DFT results

Crystal; Symmetry; Case; Method; Result
Cu4Te3Se; Pmn2_1, No. 31; -; DFT-r2SCAN; volume 24 Å³ per atom
PdBaAs2; Cmcm, No. 63; (010) slab; DFT-r2SCAN; work function 4.0 eV